Calculated properties

Q: What does PBEsol ΔSCF on r²SCAN geometries give for a defect pair of an interstitial Li atom and a B atom occupying a Si lattice site (Li_i–B_Si) in α-quartz SiO2 (charge 0, atom: B with 4 O at 1.44 to 1.52 Å and 1 Li at 2.42 Å, part of the defect) (remark: such values missed their lab check, which had only other elements)?
A: The B 1s core-level binding energy shift relative to substitutional B on the Si site in charge state -1 is 1.33 eV.

Q: What does r²SCAN with semicore states give for a Ga atom (bonded to 5 O at 1.84 to 2.18 Å) in non-crystalline InGaZnO4 formed by cooling at 3 kelvin per picosecond (pristine, quenched model 3) (remark: such values missed their lab check; a learned potential made the glass)?
A: The ⁷¹Ga quadrupolar coupling constant C_Q is 12.6 MHz.

Q: What does HSE06-D3//r²SCAN+rVV10 give for ZrCl4 adsorbed on chlorinated m-HfO2(-111) (2.3 nm⁻² terminal Cl, 6.9 nm⁻² bridging Cl) (non-dissociative adsorption, θ = 0.76 nm⁻²) (remark: not checked against measurements)?
A: The electronic adsorption energy ΔE_ads, exothermic negative is -0.80 eV.